Computed values

Compound & Space group & Method & Theoretical electronic band gap [eV] \\
\hline
Ag$_{6}$TeF$_{12}$ & R-3 & HSE & 0.00 \\
SrTa$_{2}$V$_{2}$O$_{11}$ & Cm & GW (G₀W₀@r2SCAN) & 4.76 \\
CsNaGa$_{2}$H$_{8}$ & R-3 & HSE & 6.23 \\
ZnMnO(PO$_{4}$) & C2/c & r2SCAN+U & 1.30 \\
C$_{6}$H$_{12}$CaO$_{14}$P$_{2}$ & P-1 & HSE & 4.73 \\
Rb$_{2}$Zn$_{2}$SbAs & P-6m2 & HSE & 0.33 \\
WOF$_{4}$ & I4 & HSE & 6.31 \\
hexagonal Ge$_2$Mg$_4$PtRu & P-6m2 & r²SCAN & 0.00 \\